Simulation summary

| formula | symmetry | case | functional | remark | result |
|---|---|---|---|---|---|
| Cu4SnAs | P4mm | - | MACE-MPA-0 (machine-learned potential) | - | shear modulus (Hill average) 22.96 GPa; Young's modulus (Hill average) 63.84 GPa; elastic constant C11 130.4 GPa; elastic constant C12 74.40 GPa; elastic constant C13 78.90 GPa; elastic constant C33 150.4 GPa |
| monoclinic ScInO$_3$ | C2/m | - | PBE | - | mean distance from the Sc site to its 6 nearest neighbours 2.163 Å |
| BaNbMnP2 | I-4m2 | - | SevenNet-0 (machine-learned potential) | - | lowest optical phonon at the zone centre (negative if imaginary) 68.45 cm⁻¹ |
| hexagonal PbGaTi$_6$ | P$\bar{6}$m2 | +1% axial strain in the [11$\bar{2}$0] direction | PBE | - | volume 17.6 Å³ per atom |
| Mg3Sb2 | P-3m1 | -1% biaxial strain in the (11-20) plane | PBEsol | - | lowest optical phonon at the zone centre (negative if imaginary) 75.79 cm⁻¹ |
| HfNbO₄ | P-4m2 | (001)-plane biaxial strain: +2%, cell clamped out of plane | PET-MAD-S 1.6 (machine-learned potential) | - | energy relative to the unstrained cell 16.30 meV/atom; mean in-plane stress, positive in tension 11.77 GPa |
| D022 VAl3 | I4/mmm | +2.4% biaxial strain in the (001) plane | PET-MAD-S 1.6 (machine-learned potential) | - | volume 15.0 Å³ per atom |
| rhombohedral Al$_2$LuLaO$_6$ | R32 | - | PBE | - | energy of formation -3.19 eV per atom |
| monoclinic ZnHg$_3$Se$_2$TeS | Pm | -1% biaxial strain parallel to (001) | AM05 | - | calculated band gap 0.00 eV |
| rhombohedral SnCo$_3$PtS$_2$ | R$\bar{3}$m | - | PBEsol | - | energy of formation -0.15 eV per atom |
| orthorhombic Sn$_2$SSe | Pmn2$_1$ | - | rev-vdW-DF2 | - | volume 26.0 Å³ per atom |
| trigonal SnGe$_2$Te$_3$ | P$\bar{3}$m1 | +1.5% axial strain in the [11$\bar{2}$0] direction | PBEsol | - | volume 27.6 Å³ per atom |
| hexagonal SnAgAu$_2$ | P$\bar{6}$m2 | - | PBE+D3(BJ) | - | energy of formation 0.06 eV per atom |
| WMo3S8 | Imm2 | -1.5% biaxial strain in the (010) plane | PET-OMat-S+D3(BJ) (machine-learned potential) | - | energy relative to the unstrained cell 6.532 meV/atom; mean in-plane stress, positive in tension -4.079 GPa |
| monoclinic SrCsBr$_3$ | Cm | using the CsSrI$_3$ cell parameters | LDA | doubtful: the cells may differ in a second way, such as a distortion that only some of them made, so their differences needn't come from the stated change | mean electron mass 0.34 electron masses |
| monoclinic Co$_2$Rb$_2$Cs$_2$O$_5$ | C2/c | - | PBE+U | - | largest spin moment on one atom 2.880 μB |